Computed values

When trigonal HgZnS2 (space group P3m1, no. 156) is calculated with optB88-vdW, the elastic constant C13 is 43.61 GPa, the elastic constant C33 is 117.0 GPa, the elastic constant C44 is 17.76 GPa, the Poisson's ratio (Hill average) is 0.352, the longitudinal speed of sound in a polycrystal is 3.900 km/s and the transverse speed of sound in a polycrystal is 1.864 km/s.

We ran GGA-PBE on Mn3Ir2Al3 (space group P-6m2) and found that its volume is 15 Å³ per atom.

When monoclinic Al3Ga4ScN8 (space group Pm, no. 6) is calculated with r²SCAN, the energy of formation is -1.2 eV per atom.

We ran GGA-PBE on a nanosheet of niobium(IV) sulfide (with the lattice vectors of NbSe2) and found that its mean distance to the nearest neighbour is 2.518 Å, its height between the outermost atoms is 3.044 Å and its mean distance from the S site to its 3 nearest neighbours is 2.518 Å.

When TaNbC2 (space group R-3m) (-0.5% biaxial strain in the (0001) plane) is calculated with DFT-LDA, the lattice constant a is 3.114 Å, the lattice constant c is 15.41 Å, the density is 11.47 g/cm³, the mean distance to the nearest neighbour is 2.205 Å, the shortest distance from Ta to its first shell of neighbours is 2.201 Å and the longest distance from Ta to its first shell of neighbours is 2.201 Å.

We ran GGA-PBEsol on trigonal VGaRb4F12 (space group P-3m1, no. 164) (+3% [0001] uniaxial strain) (remark: doubtful) and found that its computed band gap is 1.3 eV.

When monoclinic Cd4P6ICl (space group C2, no. 5) (ε_biax = +1.6% in the (010) plane) is calculated with r²SCAN, the lattice constant a is 8.322 Å, the lattice constant b is 9.106 Å, the lattice constant c is 7.687 Å, the density is 4.618 g/cm³, the mean distance to the nearest neighbour is 2.441 Å and the shortest distance from P to its first shell of neighbours is 2.190 Å.

We ran r²SCAN on orthorhombic Ti2ZrHfO8 (space group Cmm2, no. 35) (-0.5% [100] uniaxial strain) and found that its lowest optical phonon at the zone centre (negative if imaginary) is -30.64 cm⁻¹.

When orthorhombic V3HfSi4 (space group Pmm2, no. 25) (ε_biax = +1% in the (100) plane) is calculated with GGA-PBE, the volume is 14 Å³ per atom.

We ran DFT-LDA on monoclinic Al3In3Au2Co2 (space group Pm, no. 6) and found that its volume is 17 Å³ per atom.

When Sc3AlN4 (space group R-3m) (-1.5% uniaxial strain along [11-20]) is calculated with GGA-PBE (remark: doubtful: the gap is so narrow that the bands may be inverted), the mean electron mass is 0.28 electron masses.

We ran GGA-PBE on cubic MoMnSr2O6 (space group Fm-3m, no. 225) (at a pressure of 4.5 GPa) (remark: doubtful) and found that its lattice constant a is 7.754 Å, its density is 6.013 g/cm³, its mean distance to the nearest neighbour is 2.085 Å and its mean distance from the Mn site to its 6 nearest neighbours is 1.916 Å. Measurements on MoMnSr2O6 ((NH4)3FeF6 type, Fm-3m) at ambient pressure find a = 7.98 Å and a density of 5.516 g/cm³ (X-ray density).